Calculated properties

At the r²SCAN level, Ag4Au4Te in No. 139 shows a bare Drude plasma energy of 5.35 eV, a lowest principal unscreened plasma frequency of 5.03 eV, a −ε_1/ε_2 at 633 nm of 0.56, a fraction of incident sunlight absorbed by an opaque specimen of 33 %, a luminous transmittance of a 10 nm thick film of 26 % and a spectral width of the indefinite-permittivity range of 0.00 eV.
According to r²SCAN, NiRh4ZnIn2 in No. 123 has a bare Drude plasma energy of 4.24 eV, a lowest principal unscreened plasma frequency of 4.14 eV, a lowest bulk plasmon energy of 17.44 eV, a −ε_1/ε_2 at 633 nm of 0.15, a fraction of incident sunlight absorbed by an opaque specimen of 40 % and a luminous transmittance of a 10 nm thick film of 22 %.
According to r²SCAN, Cu3Sn in No. 139 has a bare Drude plasma energy of 7.63 eV, a lowest principal unscreened plasma frequency of 7.49 eV, a lowest bulk plasmon energy of 15.83 eV, a −ε_1/ε_2 at 633 nm of 1.0, a fraction of incident sunlight absorbed by an opaque specimen of 25 % and a luminous transmittance of a 10 nm thick film of 30 %.
According to r²SCAN, Au3AlSn2 in Pm has a bare Drude plasma energy of 7.11 eV, a lowest principal unscreened plasma frequency of 5.99 eV, a lowest bulk plasmon energy of 12.20 eV, a −ε_1/ε_2 at 633 nm of 1.0, a fraction of incident sunlight absorbed by an opaque specimen of 20 % and a luminous transmittance of a 10 nm thick film of 17 %.
At the r²SCAN level, ordered Nb3In0.75Ga0.25 in No. 47 shows a bare Drude plasma energy of 3.18 eV, a lowest principal unscreened plasma frequency of 3.06 eV, a lowest bulk plasmon energy of 18.88 eV, a −ε_1/ε_2 at 633 nm of 0.13, a fraction of incident sunlight absorbed by an opaque specimen of 37 % and a luminous transmittance of a 10 nm thick film of 19 %.
According to r²SCAN, YMg2Sn2 in No. 63 has a bare Drude plasma energy of 4.38 eV, a lowest principal unscreened plasma frequency of 3.48 eV, a lowest bulk plasmon energy of 13.33 eV, a −ε_1/ε_2 at 633 nm of 0.13, a fraction of incident sunlight absorbed by an opaque specimen of 35 % and a luminous transmittance of a 10 nm thick film of 18 %.
According to r²SCAN, Mg9InBi2 in No. 123 has a bare Drude plasma energy of 5.92 eV, a lowest principal unscreened plasma frequency of 5.25 eV, a lowest bulk plasmon energy of 11.92 eV, a −ε_1/ε_2 at 633 nm of 0.55, a fraction of incident sunlight absorbed by an opaque specimen of 26 % and a luminous transmittance of a 10 nm thick film of 15 %.
According to r²SCAN, V3W13 in No. 38 has a bare Drude plasma energy of 6.24 eV, a lowest principal unscreened plasma frequency of 6.18 eV, a lowest bulk plasmon energy of 10.54 eV, a −ε_1/ε_2 at 633 nm of 0.05, a fraction of incident sunlight absorbed by an opaque specimen of 38 % and a luminous transmittance of a 10 nm thick film of 19 %.
At the r²SCAN level, Y2RhGa2 in No. 12 shows a bare Drude plasma energy of 2.75 eV, a lowest principal unscreened plasma frequency of 1.71 eV, a lowest bulk plasmon energy of 13.88 eV, a −ε_1/ε_2 at 633 nm of 0.12, a fraction of incident sunlight absorbed by an opaque specimen of 45 % and a luminous transmittance of a 10 nm thick film of 31 %.
At the r2SCAN+rVV10 level, La9Sb5O5 in No. 85 shows a bare Drude plasma energy of 2.06 eV, a lowest principal unscreened plasma frequency of 1.22 eV, a lowest bulk plasmon energy of 0.91 eV, a photon-energy span of the clear window above the plasmon of 0.00 eV, a fraction of incident sunlight absorbed by an opaque specimen of 69 % and a luminous transmittance of a 10 nm thick film of 45 %.
At the r²SCAN level, Cu4GaSn in No. 63 shows a bare Drude plasma energy of 6.58 eV, a lowest principal unscreened plasma frequency of 5.44 eV, a lowest bulk plasmon energy of 14.56 eV, a −ε_1/ε_2 at 633 nm of 0.96, a fraction of incident sunlight absorbed by an opaque specimen of 24 % and a luminous transmittance of a 10 nm thick film of 23 %.
At the r²SCAN level, CuNb2Te4 in No. 12 shows a bare Drude plasma energy of 2.56 eV, a lowest principal unscreened plasma frequency of 2.07 eV, a lowest bulk plasmon energy of 18.33 eV, a fraction of incident sunlight absorbed by an opaque specimen of 56 %, a luminous transmittance of a 10 nm thick film of 29 % and a spectral width of the indefinite-permittivity range of 0.00 eV.
According to r²SCAN, Ag5BiS6 in C2/m has a bare Drude plasma energy of 3.13 eV, a lowest principal unscreened plasma frequency of 1.43 eV, a lowest bulk plasmon energy of 2.42 eV, a photon-energy span of the clear window above the plasmon of 0.00 eV, a −ε_1/ε_2 at 633 nm of 0.15 and a fraction of incident sunlight absorbed by an opaque specimen of 50 %.
At the r²SCAN level, LaPd8Al4 in No. 139 shows a bare Drude plasma energy of 4.46 eV, a lowest principal unscreened plasma frequency of 4.37 eV, a lowest bulk plasmon energy of 12.95 eV, a −ε_1/ε_2 at 633 nm of 0.30, a fraction of incident sunlight absorbed by an opaque specimen of 37 % and a luminous transmittance of a 10 nm thick film of 28 %.
At the r²SCAN level, LiV4Ru5 in No. 123 shows a bare Drude plasma energy of 4.19 eV, a lowest principal unscreened plasma frequency of 2.31 eV, a lowest bulk plasmon energy of 10.79 eV, a fraction of incident sunlight absorbed by an opaque specimen of 36 %, a luminous transmittance of a 10 nm thick film of 8 % and a spectral width of the indefinite-permittivity range of 0.00 eV.
According to r²SCAN, YCo3Zn2 in No. 191 has a bare Drude plasma energy of 4.42 eV, a lowest principal unscreened plasma frequency of 3.43 eV, a lowest bulk plasmon energy of 13.78 eV, a −ε_1/ε_2 at 633 nm of 0.19, a fraction of incident sunlight absorbed by an opaque specimen of 39 % and a luminous transmittance of a 10 nm thick film of 26 %.
According to r²SCAN, HoVB4 in No. 55 has a bare Drude plasma energy of 1.90 eV, a lowest principal unscreened plasma frequency of 1.47 eV, a lowest bulk plasmon energy of 20.44 eV, a fraction of incident sunlight absorbed by an opaque specimen of 50 %, a luminous transmittance of a 10 nm thick film of 26 % and a spectral width of the indefinite-permittivity range of 0.00 eV.
At the r²SCAN level, D022 niobium trialuminide shows a bare Drude plasma energy of 1.65 eV, a lowest principal unscreened plasma frequency of 1.55 eV, a lowest bulk plasmon energy of 17.97 eV, a fraction of incident sunlight absorbed by an opaque specimen of 48 %, a luminous transmittance of a 10 nm thick film of 16 % and a spectral width of the indefinite-permittivity range of 0.00 eV.
At the r²SCAN level, YAuAl4Ge2 in R-3m shows a bare Drude plasma energy of 3.89 eV, a lowest principal unscreened plasma frequency of 2.05 eV, a lowest bulk plasmon energy of 15.43 eV, a fraction of incident sunlight absorbed by an opaque specimen of 51 %, a luminous transmittance of a 10 nm thick film of 20 % and a spectral width of the indefinite-permittivity range of 0.22 eV.
According to r²SCAN, YTi2Ga4 in I4/mmm has a bare Drude plasma energy of 2.73 eV, a lowest principal unscreened plasma frequency of 2.50 eV, a lowest bulk plasmon energy of 15.26 eV, a fraction of incident sunlight absorbed by an opaque specimen of 47 %, a luminous transmittance of a 10 nm thick film of 23 % and a spectral width of the indefinite-permittivity range of 0.00 eV.
According to r²SCAN, Ca6PtAg5 in No. 65 has a bare Drude plasma energy of 5.52 eV, a lowest principal unscreened plasma frequency of 5.45 eV, a lowest bulk plasmon energy of 10.43 eV, a −ε_1/ε_2 at 633 nm of 1.2, a fraction of incident sunlight absorbed by an opaque specimen of 31 % and a luminous transmittance of a 10 nm thick film of 50 %.
According to r²SCAN, Ba2PdZn4Ge3 in No. 115 has a bare Drude plasma energy of 3.48 eV, a lowest principal unscreened plasma frequency of 1.69 eV, a lowest bulk plasmon energy of 11.93 eV, a fraction of incident sunlight absorbed by an opaque specimen of 47 %, a luminous transmittance of a 10 nm thick film of 20 % and a spectral width of the indefinite-permittivity range of 0.05 eV.
According to r²SCAN, Zr2Rh3Ge in No. 194 has a bare Drude plasma energy of 3.46 eV, a lowest principal unscreened plasma frequency of 2.75 eV, a lowest bulk plasmon energy of 17.58 eV, a −ε_1/ε_2 at 633 nm of 0.20, a fraction of incident sunlight absorbed by an opaque specimen of 38 % and a luminous transmittance of a 10 nm thick film of 17 %.
At the r²SCAN level, Mg2Pd3Sb2 in No. 160 shows a bare Drude plasma energy of 5.25 eV, a lowest principal unscreened plasma frequency of 5.17 eV, a lowest bulk plasmon energy of 14.79 eV, a fraction of incident sunlight absorbed by an opaque specimen of 44 %, a luminous transmittance of a 10 nm thick film of 44 % and a spectral width of the indefinite-permittivity range of 0.00 eV.